{"compound": "Mg2GeO2Se2", "space_group": "Cm", "method": "DFT (LDA)", "energy of formation [eV/atom]": -1.5}